Simulation summary

We ran TASK on a sheet of SnPtSSe3 [Cm] (2 layers) (remark: doubtful) and found that its electron affinity (EA) is 4.8 eV. We ran hybrid DFT (HSE06) on a neutral vacancy on the selenium sublattice (site 1 of 4) in monoclinic Pt<sub>4</sub>S<sub>3</sub>Se<sub>4</sub>Te [No. 8] (24-atom supercell, referenced to the pure elements) (remark: doubtful: it includes the strain energy of another functional's geometry) and found that its formation energy E<sub>f</sub> is 1.3 eV. When orthorhombic Sc-Ir-Al compound ScIrAl<sub>2</sub> [No. 63] is calculated with DFT (PBEsol), the incompressibility is 124 GPa. We ran DFT (r2SCAN) on the (101) surface of Ti5Te4 [I4/m] (6.9 Å film) and found that its WF is 3.7 eV. When the (010) surface of monoclinic strontium tellurate [No. 13] (12.1 Å thick layer) is calculated with BEEF-vdW, the E<sub>surf</sub> is 0.5 J m⁻². When the (010) surface of Mg2ZrO4 [C2/m] (8.3 Å film) is calculated with hybrid DFT (HSE06), the electron affinity (EA) is 1.9 eV. We ran DFT (PBEsol) on Ni2Al [Pnma] and found that its heat of formation is -0.5 eV per atom. We ran AM05 on a neutral vacancy on the titanium sublattice in tetragonal barium calcium titanium hydride (BaCa<sub>2</sub>Ti<sub>2</sub>H<sub>14</sub>) [No. 139] (38-atom supercell, referenced to the pure elements) (remark: doubtful: it includes the strain energy of another functional's geometry) and found that its formation energy E<sub>f</sub> is 5.1 eV. We ran HSEsol on a silicon-on-zinc substitution in Ti<sub>2</sub>ZnN MAX phase (12.5% Si doping) and found that its DOS within ~0.4 eV of E<sub>F</sub> is 0.312 states/eV per atom. When cubic rubidium tantalum chloride (Rb<sub>2</sub>TaCl<sub>6</sub>) [No. 225] is calculated with DFT (LDA), the DOS within ~0.2 eV of E<sub>F</sub> is 1.040 states/eV per atom. When Se substituting for O (next to 3 V) in CaV2O5 [P21/m] (1 in 20) is calculated with DFT (LDA), the net spin magnetisation per cell is 0.000 μB and the largest on-site spin moment is 1.021 μB. We ran hybrid DFT (HSE06) on the (11-20) surface of rhombohedral vanadium(III) sulfide [No. 167] (8.4 Å thick layer) and found that its magnetic moment per atom is 0.8 μ_B/atom. We ran r2SCAN+D4 on the (100) surface of CdZn2SSe2 [I-4m2] (4.0 Å film) and found that its calculated min. direct gap is 2.475 eV. When an arsenic-on-germanium substitution (4-fold site) in tetragonal zirconium copper germanide (ZrCuGe<sub>2</sub>) [No. 129] (substituted fraction x = 1/16) is calculated with hybrid DFT (HSE06), the substitution energy E<sub>sub</sub> is -0.8 eV. We ran PBEsol+SOC on the (110) surface of V3S4 [C2/m] (6.1 Å film) (remark: not the ground state) and found that its magnetic moment per atom is 0.3 μ_B/atom. When tetragonal Ca-Pt-In-Al compound Ca<sub>2</sub>Pt<sub>3</sub>InAl<sub>4</sub> [No. 115] is calculated with hybrid DFT (HSE06), the heat of formation is -0.9 eV per atom. When a lead-on-platinum substitution in cubic platinum bismuth selenide (Pt<sub>3</sub>Bi<sub>2</sub>Se<sub>2</sub>) [No. 199] (substituted fraction x = 1/12) is calculated with DFT (r2SCAN), the a is 8.719 angstrom, the average distance from the impurity site to the 2 nearest atoms is 2.858 angstrom and the relative variation of the volume per atom is 3.929 %. When a neutral S vacancy (site 5 of 5) in Mg2Cd3S5 [R3m] (30-atom cell) is calculated with DFT (r2SCAN), the calculated largest gap near E<sub>F</sub> is 1.834 eV and the calculated E<sub>gap</sub> (HOMO-LUMO) is 1.834 eV. When the (11-20) surface of rhombohedral In<sub>5</sub>N<sub>4</sub>P [No. 160] (5.4 Å thick layer) is calculated with DFT (LDA), the VBM depth below vacuum is 5.2 eV. When a (11-20) surface slab of tantalum tungsten carbide (TaWC<sub>2</sub>) (thickness ~7 Å, Ti replacing the outermost Ta atoms) is calculated with HISS, the magnetic moment per atom is 0.1 μ_B/atom. When the (100) surface of orthorhombic NbSiC<sub>2</sub> [No. 31] (7.9 Å thick layer) is calculated with DFT (r2SCAN), the DOS within ~0.2 eV of E<sub>F</sub> is 0.346 states/eV per atom. When the (100) surface of tetragonal lanthanum tin selenide (LaSnSe) [No. 139] (4.2 Å thick layer) is calculated with DFT (r2SCAN), the DOS within ~0.2 eV of E<sub>F</sub> is 0.712 states/eV per atom. When cubic silver gold tin antimonide (Ag<sub>3</sub>AuSn<sub>4</sub>Sb<sub>4</sub>) [No. 215] is calculated with DFT (PBEsol), the mean atomic volume is 25 Å³ per atom. We ran DFT (r2SCAN) on the (010) surface of orthorhombic niobium vanadium carbide (NbV<sub>2</sub>C) [No. 63] (4.4 Å thick layer) and found that its calculated energy gap is 0.0 eV.